Relaxed structures from a DFT study of an ordered monolayer of the alcohol C12H26O (R-OH → RO* + H*, R = dodecyl, H* on a surface anion) on bare wurtzite ZnO(10-10)

They can include metastable forms, forms that only their symmetry keeps from distorting, and reference structures, such as a clean host or a free molecule. Many lattices were held, and may come from another functional. Learned potentials proposed many of the starting structures, and made any amorphous part.

A slab (12 C, 26 H, 17 O and 16 Zn atoms), relaxed in rev-vdW-DF2 with the first 16 atoms held:
71
Lattice="6.4513 0 0 0 5.1962 0 0 0 48" pbc="T T F"
O 1.611 1.972 1
O 4.837 1.972 1
Zn 1.607 0.163 1.344
Zn 4.833 0.163 1.344
Zn 3.224 2.578 1.815
Zn 6.45 2.578 1.815
O 3.22 4.541 1.964
O 6.446 4.541 1.964
O 0.003 1.941 3.765
O 3.228 1.941 3.765
Zn 3.225 5.179 3.878
Zn 6.45 5.179 3.878
Zn 1.616 2.556 4.675
Zn 4.841 2.556 4.675
O 1.612 4.53 4.758
O 4.838 4.53 4.758
O 1.62 1.933 6.579
O 4.837 1.943 6.603
Zn 1.623 5.146 6.656
Zn 4.843 5.15 6.662
Zn 0.023 2.539 7.556
Zn 3.207 2.54 7.571
O 0.013 4.527 7.607
O 3.227 4.529 7.619
O 0.048 1.922 9.457
O 3.184 1.922 9.486
Zn 3.277 5.134 9.532
Zn 6.443 5.134 9.514
Zn 4.847 2.673 10.104
O 4.861 4.523 10.445
O 1.634 4.48 10.486
Zn 1.621 2.511 10.623
H 1.633 0.013 11.314
O 1.56 1.197 12.056
H 6.023 0.565 12.291
H 6.089 3.105 12.304
C 0.356 1.131 12.84
C 6.269 2.499 13.221
H 4.204 1.862 13.443
H 4.151 4.354 13.501
H 0.577 0.554 13.759
H 0.586 3.053 13.794
C 4.969 2.416 14.022
C 4.416 3.785 14.414
H 2.408 3.106 14.823
H 2.413 0.449 14.862
H 5.146 1.818 14.936
H 5.208 4.371 14.921
C 3.201 3.687 15.332
C 2.649 5.044 15.761
H 0.623 4.372 16.119
H 0.588 1.691 16.224
H 3.467 3.099 16.233
H 3.437 0.413 16.296
C 1.415 4.932 16.654
C 0.861 1.084 17.11
H 5.308 0.381 17.512
H 1.66 4.32 17.543
H 1.656 1.655 17.627
H 5.297 2.918 17.611
C 6.101 0.954 18.032
C 5.535 2.295 18.495
H 3.519 1.588 18.805
H 6.378 0.346 18.915
H 3.47 4.133 18.937
H 6.314 2.851 19.053
C 4.286 2.155 19.366
C 3.71 3.5 19.807
H 4.524 1.541 20.253
H 2.788 3.375 20.397
H 4.432 4.057 20.426

A slab (12 C, 26 H, 17 O and 16 Zn atoms), relaxed in rev-vdW-DF2 with the first 16 atoms held:
71
Lattice="6.4513 0 0 0 5.1962 0 0 0 48" pbc="T T F"
O 1.611 1.972 1
O 4.837 1.972 1
Zn 1.607 0.163 1.344
Zn 4.833 0.163 1.344
Zn 3.224 2.578 1.815
Zn 6.45 2.578 1.815
O 3.22 4.541 1.964
O 6.446 4.541 1.964
O 0.003 1.941 3.765
O 3.228 1.941 3.765
Zn 3.225 5.179 3.878
Zn 6.45 5.179 3.878
Zn 1.616 2.556 4.675
Zn 4.841 2.556 4.675
O 1.612 4.53 4.758
O 4.838 4.53 4.758
O 1.609 1.933 6.579
O 4.849 1.942 6.6
Zn 1.608 5.148 6.657
Zn 4.843 5.152 6.658
Zn 3.211 2.542 7.547
Zn 0.022 2.54 7.575
O 0.003 4.529 7.623
O 3.222 4.529 7.604
O 3.199 1.923 9.441
O 0.043 1.92 9.488
Zn 3.267 5.139 9.507
Zn 6.393 5.132 9.533
Zn 4.839 2.67 10.155
O 1.61 4.46 10.454
O 4.823 4.527 10.481
Zn 1.63 2.496 10.587
H 1.62 5.156 11.274
O 1.654 1.184 12.014
H 4.44 1.523 12.105
H 3.554 3.012 12.632
C 3.832 1.978 12.924
C 2.567 1.143 13.103
H 2.863 0.088 13.279
H 0.101 2.653 13.347
H 5.52 3.984 13.906
H 2.054 1.486 14.025
C 4.67 2.011 14.2
C 5.864 2.961 14.158
H 5.028 0.989 14.426
H 2.028 3.714 14.705
H 4.014 2.298 15.045
H 0.977 4.968 15.367
C 0.157 2.974 15.494
C 1.338 3.936 15.542
H 0.511 1.949 15.721
H 3.989 4.602 16.076
H 5.899 3.227 16.306
H 2.943 0.672 16.72
C 2.108 3.88 16.86
C 3.296 4.835 16.909
H 2.462 2.844 17.035
H 5.955 0.291 17.446
H 1.42 4.104 17.698
H 4.901 1.582 18.024
C 4.062 4.798 18.231
C 5.252 0.558 18.258
H 4.412 3.765 18.425
H 1.467 1.254 18.792
H 3.372 5.044 19.062
H 0.417 2.566 19.359
C 6.003 0.581 19.589
C 0.743 1.536 19.575
H 6.345 4.755 19.835
H 5.303 0.868 20.395
H 1.275 1.547 20.539

A slab (12 C, 26 H, 17 O and 16 Zn atoms), relaxed in rev-vdW-DF2 with the first 16 atoms held:
71
Lattice="6.4513 0 0 0 5.1962 0 0 0 48" pbc="T T F"
O 1.611 1.972 1
O 4.837 1.972 1
Zn 1.607 0.163 1.344
Zn 4.833 0.163 1.344
Zn 3.224 2.578 1.815
Zn 6.45 2.578 1.815
O 3.22 4.541 1.964
O 6.446 4.541 1.964
O 0.003 1.941 3.765
O 3.228 1.941 3.765
Zn 3.225 5.179 3.878
Zn 6.45 5.179 3.878
Zn 1.616 2.556 4.675
Zn 4.841 2.556 4.675
O 1.612 4.53 4.758
O 4.838 4.53 4.758
O 1.618 1.93 6.577
O 4.838 1.938 6.595
Zn 1.616 5.143 6.661
Zn 4.837 5.146 6.664
Zn 0.018 2.538 7.548
Zn 3.212 2.538 7.559
O 0.005 4.526 7.619
O 3.222 4.526 7.629
O 0.037 1.913 9.444
O 3.202 1.911 9.461
Zn 3.277 5.125 9.546
Zn 6.404 5.132 9.53
Zn 4.848 2.655 10.15
O 1.609 4.458 10.481
O 4.844 4.508 10.485
Zn 1.622 2.481 10.566
H 1.594 5.098 11.316
O 1.651 1.232 12.021
H 5.832 2.573 12.38
H 5.451 0.979 13.093
C 6.042 1.903 13.247
C 1.089 1.598 13.271
H 1.613 2.493 13.659
H 3.742 3.353 13.748
H 1.277 0.781 13.999
C 5.632 2.643 14.52
H 6.158 3.617 14.54
C 4.136 2.885 14.673
H 3.613 1.915 14.777
H 1.837 4.325 15.22
H 6.001 2.086 15.404
H 4.287 4.775 15.706
C 3.823 3.782 15.871
C 2.333 3.966 16.142
H 1.872 2.985 16.369
H 0.046 0.279 16.642
H 4.31 3.37 16.777
H 2.494 0.73 17.034
C 2.044 4.944 17.278
C 0.555 5.127 17.562
H 0.101 4.146 17.802
H 4.744 1.469 18.042
H 2.554 4.601 18.199
H 0.754 1.886 18.46
C 0.278 0.914 18.697
C 5.244 1.136 18.973
H 4.768 0.173 19.241
H 2.966 2.692 19.446
H 0.774 0.555 19.621
H 5.451 3.12 19.799
C 4.983 2.158 20.08
C 3.495 2.368 20.357
H 3.02 1.433 20.696
H 5.494 1.83 21.005
H 3.326 3.132 21.133
